With ωB97M-V//ωB97X-D3(BJ), we obtain for the vapor-phase conversion of Pt(CH3)2(CO)2 into PtH(CH3)2(OH)(CO)2 via H2O oxidative addition (remark: this method missed its lab check on activation energies) a 298 K activation enthalpy for the singlet channel measured from the separated-reactant asymptote of 288.4 kJ/mol.
With HSE06 on r2SCAN geometries, we obtain for a Ga atom (bonded to 4 O and 1 H; to 6 O without the defect; 2.14 Å from the defect) at an O vacancy holding two H (charge 0; as two H on metals; the missing O was bonded to 1 In and 2 Ga; nearest metals Ga at 2.0 Å, Ga at 2.2 Å, In at 2.7 Å, In at 3.4 Å and In at 3.6 Å) in amorphous multicomponent oxide with In, Ga and Zn cations in a mole ratio of 3:1:1 (remark: such values missed their lab check; a learned potential made the glass) a ⁷¹Ga NMR quadrupolar coupling parameter C_Q of 31.7 MHz.
With r2SCAN on r2SCAN+rVV10 geometries, we obtain for reacted iPrOH (split into C3H7O (on Ta) and H (on Ta)) on bare Ta(110) slab (adsorbate coverage of 0.81 per nm²) (remark: other products may be lower) a post-adsorption work function φ of 4.12 eV.
Calculations on C on Si's site next to C on Si's site in 3C-SiC (F-43m) (in its lowest form at each charge) with r2SCAN meta-GGA (remark: the pair may not be bound; not checked against measurements) yield a (0/1+) CTL above the VBM of 0.00 eV, a pressure coefficient of ε(+1/0) − EV of -23 meV/GPa and a pressure coefficient of the (+1/0) transition level relative to the conduction band, as depth below the CBM of 20 meV/GPa.
Calculations on a Ta atom (bonded to 4 N, and to Mo of the surface) of intact adsorbed Ta(NtBu)(NEt2)3 on bare Mo(110) slab (adsorbate coverage of 0.65 per nm²) with r2SCAN+rVV10 yield a minimum bond distance r_min(Ta–N) of 2.02 Å, a maximum Ta–N bond length of 2.33 Å, an adsorbate–surface Ta–Mo bond length of 2.72 Å and a height above the topmost non-hydrogen atom of the adsorbate-free surface of 2.4 Å.
Calculations on a substitutional Nb impurity at the Mg site (NbMg) in magnesium aluminum oxide spinel with DD-RSH-CAM yield a 300 K emission peak width (FWHM) for capture of a VBM hole by the +1 charge state of 0.87 eV.
With TASK on r2SCAN geometries, we obtain for Zn2SnO4 (P4122) with 6.25% of the Zn sites occupied by Ce (1.5×10²¹ cm⁻³) (periodic supercell, dopant charge state q = 0, site next to 4 O, undoped r2SCAN cell parameters, site point group 2, SOC not included) (remark: not checked against measurements) an EV(doped) − EV(undoped) with the host cores aligned of -0.073 eV, a fraction of spectral weight preserved at the valence band edge of 94 %, a fraction of the valence band edge state on cerium of 0.2 %, a VBM spin splitting (minority − majority) of 0.000 eV, a dopant-induced CB edge shift (host-core reference) of 0.037 eV and a retained spectral weight at the conduction band minimum (CBM) of 91 %.
Calculations on HCOO adsorbed on Ru(10-15) precovered with 1.2 chd per nm² (1.69 nm² cell, chd: 1,3-cyclohexadiene) with optB88-vdW//rev-vdW-DF2 (remark: the same calculation in rev-vdW-DF2 missed its lab check on clean surfaces) yield a formation energy (gas-phase references: H2O, CH4, H2) of 0.05 eV.
With HSE06 hybrid DFT, we obtain for a tellurium divacancy (VTe–VTe) in zincblende zinc telluride (most stable geometry for each charge state) (remark: not checked against measurements) a relaxation volume ΔV_rel of the 0 charge state of -21.4 Å3, a biaxial strain coefficient of the defect formation energy ((001) plane, tensile positive), lowest value over all orientations, charge state 0 of 31 meV/%, an upper bound over defect orientations of the formation energy change per unit tensile biaxial strain in the (001) plane, defect charge 0 of 114 meV/%, a dE_f/dε for uniaxial stress ∥ [110] (ε > 0 in tension, q = 0, min. over orientations) of 3 meV/% and a strain sensitivity of the defect formation energy under [110] uniaxial tensile stress, signed maximum over orientations (q = 0) of 81 meV/%.
With GGA-PBEsol, we obtain for Nb_6/ML-MoSe2 (ML = monolayer) (most stable configuration found, no reaction with the surface) (remark: the same calculation in r2SCAN+rVV10 missed its lab check; rests on an intact structure that is metastable against reacting with the surface) an energy required to break up into separate 4- and 2-atom clusters on the surface of 4.78 eV.
With r2SCAN on HSE06 geometries, we obtain for vanadium (V, which isn't a vacancy) on La's site in hexagonal La2O3 (P-3m1) (charge 0, spin 1, about C3v symmetry, nucleus: O with 1 V at 1.97 Å and 3 La at 2.36 Å, 1.97 Å from the atom with the most spin) an oxygen-17 quadrupole coupling constant (QCC) of -2.46 MHz and a net unpaired spin inside the atomic Voronoi polyhedron of 0.061 electrons.
With r2SCAN on HSE06 geometries, we obtain for a substitutional Al impurity at the Y site adjacent to a substitutional Al impurity at the Y site (AlY–AlY) in cubic yttria (charge -1, spin 1/2, on the Y site with 6 O at a mean 2.28 Å and the Y site with 6 O at a mean 2.28 Å, about C1 symmetry, nucleus: O with 4 Y at 2.23 to 2.35 Å, 4.47 Å from the atom with the most spin) (remark: in a test radical the isotropic part was over 25% off the all-electron value) an isotropic part of the ¹⁷O hyperfine tensor of -17.5 MHz and a ¹⁷O dipolar hyperfine coupling T (A∥ = a_iso + 2T) of -3.98 MHz.
With GGA-PBEsol, we obtain for the band of the Hf-O stretch of OH bonded to Hf (the higher in wavenumber of 2 such; one mode per cell) at the reacting site after the step O-H* + O-Hf(OH)3* → (O)2Hf(OH)2* + H2O (earlier: HfCl4 binds at O-H and loses Cl as HCl, then H2O replaces the grafted group's Cl with OH, releasing HCl (three times)) on amorphous SiO2 surface model (OH coverage = 4.1 nm⁻²) (cell covering 1.5 square nanometres) (remark: one small patch, and a learned potential made the glass; the product may have lower forms) an average length of the bonds undergoing the stretching vibration of 1.902 Å.
Calculations on a Ga atom (bonded to 4 O at 1.83 to 1.93 Å) in a-InGaO (In:Ga = 2:1) (sample 6, generated by quenching, no defect introduced) with LAK on r2SCAN geometries (remark: such values missed their lab check; a learned potential made the glass) yield a ⁷¹Ga NMR quadrupolar coupling parameter C_Q of 27.5 MHz.
With harmonic transition-state theory on optB88-vdW//rev-vdW-DF2, we obtain for dissociation of adsorbed CH3N(CH)CH3 into adsorbed N(CH3)2 and CH on the Al-terminated (110) surface of D0₂₃ ZrAl3 (remark: the same calculation in rev-vdW-DF2 missed its lab check on barriers) a log10 kf(200 °C) in s⁻¹ of 7.0, a log10 kf(300 °C) in s⁻¹ of 8.2, a log10 kf(400 °C) in s⁻¹ of 9.0 and a log₁₀(k_−1/s⁻¹), reverse step, per site with θ = 1 for each reacting adsorbate, T = 300 °C of -5.5.
Calculations on wurtzite AlN co-doped with Ca (16.7% of cation sites) and Si (16.7% of cation sites) (ε = -2% (biaxial), (0001) film, Al32Ca8Si8N48 SQS supercell, collective wurtzite-to-wurtzite inversion via the layered-hexagonal geometry) with HSE06 on r2SCAN+rVV10 geometries (remark: not checked against measurements) yield an energy barrier for polarization reversal of 585.1 meV per formula unit.
With r2SCAN meta-GGA, we obtain for a substitutional Pt impurity at the Ti site (PtTi) in PZT 50/50 (R3m, No. 160) a net atomic charge of Pt from Bader analysis, defect charge state 0 of 1.70 e and a net atomic charge of Pt from Bader analysis, defect charge state -2 of 0.88 e.
Calculations on the reaction CHCC* → CCC* + H* on Al/Cu-terminated η2-CuAl(001) (axes b < c < a) with rev-vdW-DF2 (remark: this method missed its lab check) yield an ETS − EIS, with the adsorbed reactant as initial state of 2.21 eV.
Calculations on the reaction Al(N(CH3)2)* → Al* + N(CH3)2* on Al/Rh-terminated RhAl(110) precovered with 5.9 P per nm² (1.01 nm² cell) with harmonic transition-state theory on RPBE//rev-vdW-DF2 (remark: the surface itself rearranges; the barrier may be too high, as the path starts above the reactants' lowest state) yield a log10 kf(200 °C) in s⁻¹ of 1.0, a log10 kf(300 °C) in s⁻¹ of 3.2, a log10 kf(400 °C) in s⁻¹ of 4.8 and a log₁₀(k_−1/s⁻¹), reverse step, per site with θ = 1 for each reacting adsorbate, T = 300 °C of 11.9.
Calculations on one impact of a neutral 8 eV He atom on adsorbate-free W(100) (incidence ⊥ surface, top-layer W 1.87 Å off the incident axis, another W 0.60 Å off it at depth 1.5 Å, slab T = 0 K, depth from the top host atom (+ below, − above)) with r2SCAN molecular dynamics (remark: one trajectory, not a mean) yield a potential energy change ΔV at 21.7 fs along the trajectory of 6.69 eV, a potential energy change ΔV at 27.3 fs along the trajectory of 4.96 eV, a potential energy change ΔV at 37.7 fs along the trajectory of 2.90 eV, a potential energy change ΔV at 45.8 fs along the trajectory of 1.14 eV, a potential energy change ΔV at 49.5 fs along the trajectory of 0.67 eV and a potential energy change ΔV at 56.5 fs along the trajectory of 0.44 eV.
Calculations on dissolved Mn in Ru2Al3 (I4/mmm) (rich limits set by the pure elements or spontaneous vacancies, ignoring other compounds) with r2SCAN meta-GGA (remark: this method missed its lab check; this route is in doubt) yield a Ru-rich equilibrium activation enthalpy of diffusion via V_Ru, with its most stable site as the zero of energy of 6.99 eV, an equilibrium activation energy Q for diffusion via Al vacancies in the Ru-rich limit, measured from its lowest-energy site of 2.91 eV, an equilibrium activation energy Q for diffusion via Ru vacancies in the Al-rich limit, measured from its lowest-energy site of 3.95 eV and an Al-rich equilibrium activation enthalpy of diffusion via V_Al, with its most stable site as the zero of energy of 6.26 eV.
With binary-encounter-Bethe (BEB) theory on G0W0 levels//ωB97X-D3(BJ), we obtain for gaseous MoBr2 (name: molybdenum dibromide) (remark: not checked against measurements) a ⟨σ_ion v⟩ for Maxwellian electrons at kT_e = 2 eV of 6.9e-16 m³/s, a ⟨σ_ion v⟩ for Maxwellian electrons at kT_e = 3 eV of 5e-15 m³/s, a ⟨σ_ion v⟩ for Maxwellian electrons at kT_e = 5 eV of 2.8e-14 m³/s and a ⟨σ_ion v⟩ for Maxwellian electrons at kT_e = 10 eV of 1.3e-13 m³/s.
Calculations on a substitutional C impurity at the Al site adjacent to an O-site vacancy (CAl–VO) in α-aluminum oxide (M_tot = 1 μ_B at q = +2, M_tot = 0 μ_B at q = +1) with HISS (remark: one charge is never the lowest (negative U)) yield a generalized coordinate change ΔQ, charge states +2/+1 of 4.77 amu^½ Å and a maximum atomic displacement between charge states +2 and +1 of 1.05 Å.
With HSE06 on r2SCAN geometries, we obtain for an O atom (bonded to 1 Ga and 2 Zn; 3.21 Å from the defect) (the lower in coupling of 2 such) at two interstitial H from a split H2 (charge 0; as one H on metal and a hydroxyl; the metals nearest to either H are Zn at 1.7 Å, Zn at 1.7 Å, Zn at 2.3 Å, Ga at 2.4 Å and Ga at 2.6 Å) in low-density amorphous structure of InGaZnO4 at 5.53 grams per cubic centimetre (remark: such values missed their lab check; a learned potential made the glass) a C_Q(¹⁷O) of 3.68 MHz.